formula  system  method  remark  result
clean (100)-oriented TiN surface  surface Ti atom (bonded to 5 N, and to F of the adsorbate; 0.1 Å below the adsorbate-free surface's top heavy atom; one of 2 alike) beside intact adsorbed CF3COOH, adsorbed at an areal density of 0.86/nm²  RPBE ΔSCF on r2SCAN+rVV10 geometries  its lab check passed, but had no case like this; its calibration, in a metal, may not carry over; at best metastable, as a reacted form is lower  Ti 2p3/2 core-electron binding energy (CEBE) from E$_F$ on a scale anchored to one measured line 454.73 eV
bare C54-TiSi2(001)  surface Ti atom (bonded to H and 8 Si, and to C of the adsorbate; level with the adsorbate-free surface's top heavy atom) beside intact adsorbed AlEt3, coverage 0.64 per nm²  PBEsol ΔSCF on r2SCAN+rVV10 geometries  its lab check passed, but had no case like this; the thin slab distorts; the surface is metastable, as it has a lower form; its calibration, in a metal, may not carry over  Ti 2p3/2 core-electron binding energy (CEBE) from E$_F$ on a scale anchored to one measured line 453.86 eV
orthorhombic Hf0.5Zr0.5O2 between TiN(111) electrodes with 5.6 more O per nm²  Ti atom (bonded to 1 O at 2.00 Å and 6 N at 2.12 to 2.23 Å; bonded to the added O; 2.5 Å into the electrode from the electrode's outer plane that the polarization points away from) at interstitial O (2.6 Å into the electrode from the electrode's outer plane that the polarization points towards) in a stack  PBEsol ΔSCF on r2SCAN geometries  atoms' shifts narrowly missed their lab check; one small model of the interface; the oxide has a head-to-head domain wall  BE(Ti 2p3/2) from the Fermi level after calibration against a single measured line 456.00 eV; ΔE$_B$(Ti 2p) relative to the electrode-interior average without the defect 0.41 eV; titanium 2p chemical shift excluding final-state screening, referred to the average photoemission line inside the electrode when the defect is not present 0.43 eV; final-state contribution to the Ti 2p core-level shift relative to the mean line inside the electrode without the defect -0.02 eV
metal-insulator-metal stack (amorphous ZrO$_2$, TiN(001) electrodes, O excess of 5.2 atoms/nm²)  mean line of the regular Ti atoms inside the electrode in a stack  r2SCAN ΔSCF  one small model of the interface  BE(Ti 2p3/2) from the Fermi level after calibration against a single measured line 455.08 eV
amorphous HfO2 and amorphous SiO2 between TiN(001) electrodes with 1.7 more O per nm²  Ti atom (bonded to 1 C at 1.87 Å and 5 N at 2.11 to 2.35 Å; bonded to the added C; in the electrode's outer plane against the amorphous HfO2) at C on O's site (2.1 Å into the amorphous HfO2 from the electrode's outer plane) in a stack  PBEsol ΔSCF on r2SCAN geometries  atoms' shifts narrowly missed their lab check; one small model of the interface; includes a wider rearrangement of the stack  BE(Ti 2p3/2) from the Fermi level after calibration against a single measured line 455.51 eV; ΔE$_B$(Ti 2p) relative to the electrode-interior average without the defect -0.07 eV; titanium 2p chemical shift excluding final-state screening, referred to the average photoemission line inside the electrode when the defect is not present -0.58 eV; final-state contribution to the Ti 2p core-level shift relative to the mean line inside the electrode without the defect 0.51 eV
metal-insulator-metal stack (amorphous Al$_2$O$_3$, TiN(001) electrodes, O excess of 5.2 atoms/nm²)  Ti atom (bonded to 6 O at 1.89 to 2.21 Å and 1 N at 2.16 Å; bonded to the added O; 2.0 Å into the amorphous Al2O3 from the electrode's outer plane) at interstitial O (2.1 Å into the amorphous Al2O3 from the electrode's outer plane) in a stack  r2SCAN ΔSCF  atoms' shifts narrowly missed their lab check; one small model of the interface; the stack has a lower, rebuilt form; includes a wider rearrangement of the stack; atoms move off their sites; a final state screened by an electron from the metal, up to 1 eV under the poorly screened one  BE(Ti 2p3/2) from the Fermi level after calibration against a single measured line 456.64 eV; ΔE$_B$(Ti 2p) relative to the electrode-interior average without the defect 1.61 eV
MIM structure with a monoclinic HfO$_2$(010) dielectric, TiN(001) electrodes and 3.7 × 10¹⁴ cm⁻² of excess O  Ti atom (bonded to 2 O at 1.93 to 2.21 Å and 4 N at 2.02 to 2.25 Å; bonded to the added O; in the electrode's outer plane) at O on N's site (in the electrode's outer plane) in a stack  PBEsol ΔSCF on r2SCAN geometries  atoms' shifts narrowly missed their lab check; one small model of the interface  BE(Ti 2p3/2) from the Fermi level after calibration against a single measured line 456.21 eV; ΔE$_B$(Ti 2p) relative to the electrode-interior average without the defect 0.78 eV; titanium 2p chemical shift excluding final-state screening, referred to the average photoemission line inside the electrode when the defect is not present 0.91 eV; final-state contribution to the Ti 2p core-level shift relative to the mean line inside the electrode without the defect -0.13 eV
bare tetragonal SrTiO3(001), SrO-ended  surface Ti atom (bonded to 6 O; 1.9 Å below the surface's top heavy atom; one of 8 alike)  r2SCAN ΔSCF on r2SCAN+rVV10 geometries  its lab check passed, but had no case like this; the real surface's full reconstruction is left out; its calibration, in a metal, may not carry over; less sure for a transition metal in a compound  Ti 2p3/2 BE (vs. E$_{vac}$, one-point calibration to experiment) 459.58 eV
clean (010)-oriented NiSi surface (Pnma convention, b shorter than a and c)  Ti atom (in Cl3Ti; bonded to 3 Cl, and to 3 Si and 4 Ni of the surface) of reacted TiCl4 (split into Cl3Ti (on Ni and Si) and Cl (on Si)), adsorbed at an areal density of 0.89/nm²  RPBE ΔSCF on r2SCAN+rVV10 geometries  its lab check passed, but had no case like this; the thin slab distorts; the surface is metastable, as it has a lower form; its calibration, in a metal, may not carry over; other products may be lower; less sure for a transition metal in a compound  Ti 2p3/2 core-electron binding energy (CEBE) from E$_F$ on a scale anchored to one measured line 454.50 eV
amorphous HfO2 on amorphous SiO2  added Ti atom (bonded to 5 O at 2.02 to 2.32 Å and 1 Si at 2.67 Å; at the interface) at Ti on Hf's site (charge -3; spin moment 1 μB; at the interface) in a stack  r2SCAN ΔSCF on HSE06 geometries  atoms' shifts narrowly missed their lab check; one small model of the interface; the mean of any spin-split line; includes a wider rearrangement of the stack; atoms move off their sites  Ti 2p3/2 photoelectron binding energy E$_b$ (from the a-HfO$_2$ valence-band top, scale anchored to one experimental line) 453.88 eV
bare RuAl(110)  Ti atom (in Cl3Ti; bonded to 3 Cl, and to Ru and 2 Al of the surface) of reacted TiCl4 (split into Cl3Ti (on Al and Ru) and Cl (on Al and Ru)), coverage 1.00 per nm²  RPBE ΔSCF on r2SCAN+rVV10 geometries  its lab check passed, but had no case like this; its calibration, in a metal, may not carry over; other products may be lower; less sure for a transition metal in a compound  Ti 2p3/2 core-electron binding energy (CEBE) from E$_F$ on a scale anchored to one measured line 454.64 eV
pristine anatase TiO$_2$(101)  surface Ti atom (bonded to 5 O, and to Cl of the adsorbate; 0.4 Å below the adsorbate-free surface's top heavy atom) beside reacted SiMe3Cl (split into C3H9Si (on O) and Cl (on Ti)), adsorbed at an areal density of 0.86/nm²  PBEsol ΔSCF on r2SCAN+rVV10 geometries  its lab check passed, but had no case like this; its calibration, in a metal, may not carry over; other products may be lower; less sure for a transition metal in a compound  binding energy E$_b$ of the titanium 2p3/2 level with respect to the vacuum level of the surface without adsorbates (calibrated to one measured line) 462.92 eV
hydroxylated α-Al$_2$O$_3$(0001) surface with 15.3 bridging OH groups per nm²  Ti atom (in C9H21O3Ti; bonded to 3 O, and to 3 O of the surface) of the adsorbed product of the step O-H* + Ti(OiPr)4 → O-Ti(OiPr)3* + iPrOH, adsorbed at an areal density of 0.73/nm²  r2SCAN ΔSCF on r2SCAN+rVV10 geometries  its lab check passed, but had no case like this; its calibration, in a metal, may not carry over; the product may have lower forms; less sure for a transition metal in a compound  binding energy E$_b$ of the titanium 2p3/2 level with respect to the vacuum level of the surface without adsorbates (calibrated to one measured line) 461.33 eV